Computed values

Formula, Space group, Method, Absorption cross section per unit volume of a small sphere in water from 400 to 700 nm [μm²/μm³], Absorption cross section per unit volume of a small sphere in water from 700 to 1350 nm [μm²/μm³]
hexagonal Mg14CuSn, P-6m2, r2SCAN meta-GGA, 6.2, 1.6
cubic Ca2Rh2O7, Fd-3m, r2SCAN meta-GGA, 11, 20
Y2Ir5GaB2, P4/mbm, r2SCAN meta-GGA, 11, 4.7
Sc2Mg3Zn3, R3m, r2SCAN meta-GGA, 17, 5.9
cubic ScHfRuRh, F-43m, r2SCAN meta-GGA, 16, 4.9
La3IrPt2, C2/m, r2SCAN meta-GGA, 15, 8.6
cubic YZrMo4, F-43m, r2SCAN meta-GGA, 9.8, 3.1
orthorhombic MgRh6In5, Cmmm, r2SCAN meta-GGA, 19, 6.5
orthorhombic La4Pd3Si, Pmm2, r2SCAN meta-GGA, 20, 5.7
orthorhombic ErPtGa, Pnma, r2SCAN meta-GGA, 21, 6.2
monoclinic NbIr2Te6, C2/m, r²SCAN+rVV10, 13, 6.3
cubic PdPtZn2, Fm-3m, r2SCAN meta-GGA, 25, 4.8
orthorhombic ErPdP, Pnma, r2SCAN meta-GGA, 9.8, 2.7
hexagonal Hf2InB, P63/mmc, r2SCAN meta-GGA, 16, 7.7
monoclinic Y4AgTeSe2, P2/m, r²SCAN+rVV10, 29, 9.1
rhombohedral Ag2Ga4Al, R-3m, r2SCAN meta-GGA, 5.3, 1.9
trigonal YMg2Ga3, P-3m1, r2SCAN meta-GGA, 12, 3.8
orthorhombic TaNi6Zn5, Cmmm, r2SCAN meta-GGA, 13, 3.8
Ca2Ir4AlSi3, P-4m2, r2SCAN meta-GGA, 18, 5.8
Y2Au4Ga3Al, P-4m2, r2SCAN meta-GGA, 21, 6.2
Pd2Ag2Al, I4/mmm, r2SCAN meta-GGA, 32, 2.9
MoRuRhPt, Pmmm, r2SCAN meta-GGA, 6.5, 2.4
InTiSe2, R3m, r2SCAN meta-GGA, 17, 7.3
tetragonal Ti2CuZn, P4/mmm, r2SCAN meta-GGA, 17, 7.9
hexagonal Mg3Pd3AgZn2, P-62m, r2SCAN meta-GGA, 22, 4.4
tetragonal Ba2Pt4GaGe3, P-4m2, r2SCAN meta-GGA, 27, 5.8
K3Ag2Cl6, I4/mmm, r²SCAN+rVV10, 5.0, 18
Ti2GeSi3, Pmmn, r2SCAN meta-GGA, 9.1, 3.8
tetragonal NiPdCu2, P4/mmm, r2SCAN meta-GGA, 18, 4.0
tetragonal MgZrAg2, P4/mmm, r2SCAN meta-GGA, 25, 5.2
cubic Ni6Pd2N, Fm-3m, r2SCAN meta-GGA, 16, 3.7
orthorhombic AgIn2Ga, Amm2, r2SCAN meta-GGA, 7.7, 1.6